Computed values

gas-phase reaction Se(nPr)Cl → SeCl + nPr by a collision-limit estimate on ωB97M-V//PBE0-D3(BJ) (remark: not checked against measurements) => log10 k∞ (s⁻¹), upper bound, 200 °C -9.5, log10 k∞ (s⁻¹), upper bound, 300 °C -4.5, log10 k∞ (s⁻¹), upper bound, 400 °C -1.1
ZrCp(NMe2)3 adsorbed on hydroxylated monoclinic ZrO2(-111), with 4.5 bridging OH per nm², adsorbed without dissociation, 0.75/nm² by r²SCAN+rVV10 => shortest bond from adsorbate N to surface Zr 2.50 Å, shortest bond from adsorbate Zr to surface O 2.23 Å, largest change in Zr-N bond length on adsorption 0.278 Å, largest change in Zr-C bond length on adsorption -0.049 Å, largest change in C-N bond length on adsorption 0.025 Å
a Si dangling bond (backed by one Ge, one O and one Si) with added O near the interface of HfO2/SiO2 on Si0.75Ge0.25(001) strained to Si, 0.6 Å into the Si0.75Ge0.25 from interface 1, the upper (001) face of Si0.75Ge0.25 against SiO2 by DFT-HSE06 (remark: one site in one model) => M_tot (spin) for charge state 0 1 μ_B, shortest bond distance from the O atom, to a neighbouring Si, charge state 0 1.544 Å, Q(O) from IAO analysis, charge state 0 -0.91 e, maximum on-site spin moment from Hirshfeld partitioning, on O, charge state 0 0.16 μ_B
initially clean Si(100)-p(2×2) (asymmetric dimers) with 1.7 HCl/nm² added, recoil ejection of Cl from the surface, single trajectory, topmost Cl bonded to 1 surface Si atom and given 5.04 eV of kinetic energy along the outward normal, 1.18 nm² supercell, T = 0 K by r²SCAN molecular dynamics => elevation of Cl relative to its starting height at an elapsed time of 10.16 fs 0.51 Å, elevation of Cl relative to its starting height at an elapsed time of 22.47 fs 1.04 Å, elevation of Cl relative to its starting height at an elapsed time of 35.67 fs 1.50 Å, elevation of Cl relative to its starting height at an elapsed time of 55.47 fs 2.04 Å, elevation of Cl relative to its starting height at an elapsed time of 77.47 fs 2.51 Å
NiAl intermetallic (Pm-3m), V_Al–F complex, F with 2 Al neighbors, one Ni vacates its site to form the antisite Ni_Al by RPBE on rescaled r²SCAN geometries (remark: not checked against measurements; the lone vacancy reconstructs, with one Ni atom moved from its own site to a site of Al) => binding energy of interstitial fluorine to the vacancy excluding ZPE (positive for attraction) 1.89 eV, energy released when the vacancy captures an interstitial F atom (positive if exothermic, with r²SCAN zero-point correction) 1.91 eV
monoclinic HfO₂, Mo-on-Hf substitution, μ_tot(q = -3) = 1 μB, μ_tot(q = -4) = 0 μB, q = -3 in a metastable atomic configuration by DD-r²SCAN (remark: one charge is never the lowest (negative U); such values missed their lab check) => Franck–Condon energy EFC in final charge state -3, from the ground-state geometry of initial charge state -4 1.02 eV, electron–phonon coupling strength (Huang–Rhys factor) in charge state -3, from the geometry of charge state -4 33, effective phonon energy ħΩ in charge state -3, along the -3/-4 configuration coordinate 25 meV, Franck–Condon energy EFC in final charge state -4, from the ground-state geometry of initial charge state -3 0.97 eV, electron–phonon coupling strength (Huang–Rhys factor) in charge state -4, from the geometry of charge state -3 29, effective phonon energy ħΩ in charge state -4, along the -3/-4 configuration coordinate 27 meV
polar dissociation of an isolated CH₂Cl molecule to CHCl⁺ and H⁻ by electron impact by B2GP-PLYP-D3(BJ)//ωB97X-D3(BJ) (remark: not checked against measurements) => thermochemical threshold Eth(0 K) 12.88 eV
amorphous In-Ga oxide (In:Ga = 3:1), O atom (neighbours In at 2.09 Å (which has 5 O), In at 2.11 Å (6 O), In at 2.20 Å (6 O); 2.98 Å from the defect) at an O vacancy holding one H (charge -1; as H on metal; the missing O was bonded to 3 In and 1 Ga; nearest metals In at 2.1 Å, Ga at 2.2 Å, In at 2.5 Å, In at 2.7 Å and In at 3.7 Å) by DFT-r2SCAN (remark: such values missed their lab check; a learned potential made the glass; it may ionize in a larger cell; metals trap two of the electrons, and in HSE06 such forms are almost never as stable as charge +1) => ¹⁷O quadrupole coupling C_Q (eQV_zz/h) 5.67 MHz, quadrupole asymmetry parameter η 0.35
bulk GaAs (F-43m) in which B substitutes for 6.25% of the Ga (N_B = 1.4×10²¹ cm⁻³), neutral dopants in a periodic supercell, undoped r2SCAN lattice parameters, without SOC by DFT-r2SCAN (remark: not checked against measurements) => height of the L valley above the bottom of the conduction band in the pure host 0.411 eV, conduction valley shift (EL − Ec)_doped − (EL − Ec)_undoped 0.041 eV
reaction 1/2 Co2(CO)8(g) + 4 SiH2I2(g) → CoSi2(s) + 2 SiI4(g) + 4 CO(g) + 4 H2(g) by ωB97M(2) with measured sublimation enthalpies and rev-vdW-DF2's formation energy of the solid (remark: the same calculation in ωB97M-V missed its lab check) => ΔH_rxn(298 K) 2.48 eV
otherwise hydrogen-covered GaN(0001) surface, reaction SiH2(g) + NH2* → NH(SiH3)* (insertion in a surface bond) at a surface Ga atom, three-quarters of the surface atoms H-terminated, an adjacent Ga among them, A = 1.05 nm² per cell by HSE06-D3(BJ)//r²SCAN+rVV10 (remark: not checked against measurements; a structure isn't fully relaxed; the surface rearranged as it relaxed) => binding energy before reaction (negative if bound) -4.12 eV, reaction energy with the separated reactants as the zero of energy, to the product -3.38 eV
HfF₄(100) plus one HfF₄ unit, reaction HfBr* + F* + SiBr4(g) → HfBr2* + SiFBr3(g) at the added Hf atom (originally bonded to 6 F), 1.52 nm² slab cell by rev-vdW-DF2//r²SCAN+rVV10 (remark: not checked against measurements) => reaction energy of the ligand uptake step -0.23 eV
methylated amorphous SiO2 (a model of SiOCH), with 2.8 Si-CH3 and 1.4 OH per nm², reaction O-H* + SiH(NMe2)3 → O-Si(NMe2)3* + H2 (SiH(NMe2)3 = tris(dimethylamino)silane), 1.45 nm² cell, gas at 10 Pa by transition-state theory on ωB97M-V//r²SCAN+rVV10 (remark: r2SCAN+rVV10 missed its lab check on sticking probabilities; one patch of a glass that a learned potential made; the slab may have a lower form; with estimated vibrations) => decadic logarithm of the rate coefficient in s⁻¹ for reaction out of the adsorbed state at 250 °C -6.2
the reaction SiBr2I* → SiBrI* + Br* on Si-terminated tetragonal WSi2(112) by harmonic transition-state theory on r²SCAN+rVV10//rev-vdW-DF2 (remark: the same calculation in rev-vdW-DF2 missed its lab check on barriers; the saddle is mainly another motion than the bond's breaking) => log10(kf/s⁻¹) at 200 °C 11.2, log10(kf/s⁻¹) at 300 °C 11.4, log10(kf/s⁻¹) at 400 °C 11.5, log10 of the reverse rate constant in s⁻¹ at 300 °C, per site at unit coverages 6.1
gas-phase reaction Sc(Me-amd)3 → Sc(Me-amd)2(CH3) + CH3NCNCH3, Me-amd: N,N'-dimethylacetamidinate by RPBE//PBE0-D3(BJ) (remark: the same calculation in ωB97M-V missed its lab check on main-group barriers; a bond opens before this saddle, over an unknown barrier) => Eyring activation enthalpy at 298 K (single step) 219.1 kJ mol⁻¹
Ge adatom on Ru(0001) by r²SCAN+rVV10 => shortest distance to an Ru atom at the transition state of the lowest-barrier hop 2.40 Å, height above the topmost atom of the clean surface at the saddle point of the lowest-barrier hop 1.95 Å, q_Bader(TS), lowest-barrier hop 0.19 e, abs(μ_spin) on the adatom (Hirshfeld, easiest-hop saddle) 0.00 μ_B